r2SCAN meta-GGA gives monoclinic SnSc₆Ge₂Te₃ (C2/m, No. 12) a scandium 3d density of states at the Fermi energy per eV per scandium atom of 0.23, a tin 5s density of states at the Fermi energy per eV per tin atom of 0.001, a tin 5p density of states at the Fermi energy per eV per tin atom of 0.20, a germanium 4s density of states at the Fermi energy per eV per germanium atom of 0.001, a germanium 4p density of states at the Fermi energy per eV per germanium atom of 0.081 and a tellurium 5s density of states at the Fermi energy per eV per tellurium atom of 0.001.
r2SCAN meta-GGA gives monoclinic Zn₈Au₃Sr₃ (C2/m, No. 12) a strontium 4d density of states at the Fermi energy per eV per strontium atom of 0.68, a gold 5d density of states at the Fermi energy per eV per gold atom of 0.052 and a zinc 3d density of states at the Fermi energy per eV per zinc atom of 0.006.